Simulation summary

| Crystal | System | Theory | Remark | IR intensity per cell from the dynamic dipole normal to the surface [km/mol] |
|---|---|---|---|---|
| α-cristobalite SiO2(101) with 4.9 single silanols per nm² | band of the S-H stretch of SH bonded to Hf (one mode per cell) at the reacting site after the step O-HfI3* + H2S → O-HfI2(SH)* + HI (earlier: HfI4 binds at O-H and loses I as HI), 1.6 nm² cell | rev-vdW-DF2 | not checked against measurements; the product may have lower forms | 0.3 |